{"formula": "tetragonal (P42/nmc) Hf0.5Zr0.5O2 with La on 6.25% of the cation sites and P on 6.25% of the cation sites", "case": "stress-free, one quasi-random Hf14Zr14La2P2O64 cell", "xc": "r2SCAN", "remark": "the same calculation in r2SCAN+rVV10 missed its lab check; the tetragonal cell is distorted, and is tetragonal only on average; the cell is held, and may deform if free", "⟨ε^S⟩, static relative permittivity": 43.5, "minimum principal value of the static relative permittivity tensor at fixed strain": 25.1, "middle eigenvalue of the static dielectric tensor at fixed strain": 46.5, "greatest principal value of the static relative permittivity tensor at zero strain change": 58.9}
{"formula": "vacancy-compensated Sb-doped Pca2₁ Hf0.5Zr0.5O2, Sb on 18.8% of cation sites and vacancies on 4.69% of O sites", "case": "fully relaxed, single Hf13Zr13Sb6O61 SQS", "xc": "PBEsol", "⟨ε^S⟩, static relative permittivity": 26.8, "clamped static relative permittivity along a (long axis)": 24.1, "low-frequency dielectric constant along [010], clamped cell": 28.2, "polar-axis (c) static dielectric constant, strain-clamped": 28.2}
{"formula": "ZrO2:Ce (Pca2₁, Ce on 6.25% of cation sites)", "case": "(111) film, in-plane biaxial strain +2%, a single quasi-random Zr30Ce2O64 configuration", "xc": "r²SCAN+rVV10", "remark": "not checked against measurements", "⟨ε^S⟩, static relative permittivity": 29.3, "static relative permittivity ε_r along the film normal at constant strain": 28.3, "mean electronic dielectric constant": 5.17, "clamped static relative permittivity along a (long axis)": 23.4, "low-frequency dielectric constant along [010], clamped cell": 31.2, "polar-axis (c) static dielectric constant, strain-clamped": 33.2}
{"formula": "monoclinic HfO2 (P21/c)", "case": "σ = 0", "xc": "HSE06", "⟨ε^S⟩, static relative permittivity": 17.0, "minimum principal value of the static relative permittivity tensor at fixed strain": 14.3, "middle eigenvalue of the static dielectric tensor at fixed strain": 17.4, "greatest principal value of the static relative permittivity tensor at zero strain change": 19.2}
{"formula": "P42/nmc HfO2 containing 6.25 cation% Y, compensating O vacancies on 1.56% and further uncompensated O vacancies on 1.56% of the O sites", "case": "fully relaxed, single Hf30Y2O62 SQS", "xc": "PBEsol", "remark": "the same calculation in r2SCAN+rVV10 missed its lab check; the tetragonal cell is distorted, and is tetragonal only on average; the atoms moved further after the cell was relaxed, which leaves some stress", "⟨ε^S⟩, static relative permittivity": 34.3, "minimum principal value of the static relative permittivity tensor at fixed strain": 22.3, "middle eigenvalue of the static dielectric tensor at fixed strain": 38.1, "greatest principal value of the static relative permittivity tensor at zero strain change": 42.7}
{"formula": "monoclinic (P21/c) Hf0.5Zr0.5O2 with La on 6.25% of the cation sites and compensating vacancies on 1.56% of the O sites", "case": "clamped to the polar phase's (001) plane at -3% biaxial strain, in its own lowest orientation, one quasi-random Hf15Zr15La2O63 cell", "xc": "r²SCAN+rVV10", "remark": "not checked against measurements", "⟨ε^S⟩, static relative permittivity": 18.2, "clamped static out-of-plane κ for the long axis along the film normal and the 2-fold axis in the film plane": 16.5, "mean electronic dielectric constant": 4.78, "minimum principal value of the static relative permittivity tensor at fixed strain": 16.0, "middle eigenvalue of the static dielectric tensor at fixed strain": 18.9, "greatest principal value of the static relative permittivity tensor at zero strain change": 19.7}
{"formula": "anatase TiO2 with 4 interstitial H and 1 Ti vacancy in 16 formula units", "case": "most stable of the configurations tested, unstressed P-4 structure, axes as in ideal anatase with a ≤ b, single-domain constant-strain values at 0 K", "xc": "LDA", "remark": "the same calculation in r2SCAN+rVV10 missed its lab check", "orientationally averaged static dielectric constant": 42.7, "static dielectric constant along a": 51.8, "b-axis static k value": 51.8, "ε_c(0)": 24.4}
{"formula": "vacancy-compensated Pr-doped Pca2₁ ZrO2, Pr on 6.25% of cation sites and vacancies on 1.56% of O sites", "case": "fully relaxed, single Zr30Pr2O63 SQS", "xc": "r²SCAN+rVV10", "⟨ε^S⟩, static relative permittivity": 25.9, "clamped static relative permittivity along a (long axis)": 21.9, "low-frequency dielectric constant along [010], clamped cell": 27.0, "polar-axis (c) static dielectric constant, strain-clamped": 28.9}
{"formula": "rutile-structured TiO2", "case": "(100) film strained 50% of the way to the lattice of SnO2, space group Pnn2, the ideal rutile cell's axes, single domain at 0 K and fixed strain", "xc": "LDA", "remark": "the same calculation in r2SCAN+rVV10 missed its lab check; the cell is polar, so this may be a frozen ferroelectric's response; undoped rutile TiO2 comes out much too soft", "orientationally averaged static dielectric constant": 103, "static ε_r perpendicular to the film surface": 93.7, "static dielectric constant along a": 93.7, "b-axis static k value": 132, "ε_c(0)": 84.7}
{"formula": "monoclinic (P21/c) HfO2 with Al on 6.25% of the cation sites and compensating vacancies on 1.56% of the O sites, with the dopants filling adjacent cation planes in turn, normal to the polar phase's b axis", "case": "stress-free, Hf30Al2O63 cell", "xc": "HSE06", "⟨ε^S⟩, static relative permittivity": 16.9, "minimum principal value of the static relative permittivity tensor at fixed strain": 14.6, "middle eigenvalue of the static dielectric tensor at fixed strain": 17.3, "greatest principal value of the static relative permittivity tensor at zero strain change": 18.8}
{"formula": "vacancy-compensated Gd-doped Pca2₁ Hf0.5Zr0.5O2, Gd on 6.25% of cation sites and vacancies on 1.56% of O sites", "case": "(111) film, in-plane biaxial strain 0%, a single quasi-random Hf15Zr15Gd2O63 configuration", "xc": "r2SCAN", "remark": "not checked against measurements", "⟨ε^S⟩, static relative permittivity": 23.9, "static relative permittivity ε_r along the film normal at constant strain": 23.6, "mean electronic dielectric constant": 4.81, "clamped static relative permittivity along a (long axis)": 20.6, "low-frequency dielectric constant along [010], clamped cell": 25.4, "polar-axis (c) static dielectric constant, strain-clamped": 25.7}
{"formula": "perovskite SrTiO3 with 1 Zr for Ti in 4 formula units", "case": "(001) film clamped to the lattice of LaNiO3, space group P4, pseudocubic axes a ≤ b, single domain at 0 K and fixed strain", "xc": "PBEsol", "remark": "the same calculation in r2SCAN+rVV10 missed its lab check; for one orientation of the dopants; the cell is polar, so this may be a frozen ferroelectric's response; omits the quantum motion that keeps real SrTiO3 non-polar", "orientationally averaged static dielectric constant": 54.1, "static ε_r perpendicular to the film surface": 44.4, "static dielectric constant along a": 58.9, "b-axis static k value": 58.9, "ε_c(0)": 44.4}